Computed values

crystal & space group & case & theory & result \\
\hline
Ba$_2$VSeS$_3$ & P2$_1$ & - & r2SCAN & volume per atom 28 Å^3/atom \\
Y3AlN & Cmcm & (110) surface, 6.8 Å film & LDA & theoretical energy band gap 0.0 eV \\